Within r2SCAN+rVV10, MoO2Cl2 adsorbed on a full inhibitor layer of CF3COOH (bound by CF3COOH → C2OF3* + O* + ½ H2; 3.9 per nm²) on clean (110) facet of Mo (supercell area of 1.54 nm²) (remark: not checked against measurements) is found to have a molecular ΔE_ads (negative for binding) of -1.93 eV. Within optB88-vdW//rev-vdW-DF2, the decomposition of adsorbed SiBr3Cl to adsorbed SiBr2Cl and adsorbed Br on silicon-terminated TiSi(210) (indexed with b < c < a) (remark: the same calculation in rev-vdW-DF2 missed its lab check; the saddle is mainly another motion than the bond's breaking) is found to have an activation barrier relative to the adsorbed reactant of 0.20 eV and a transition-state energy relative to the gas-phase reactant of -0.66 eV.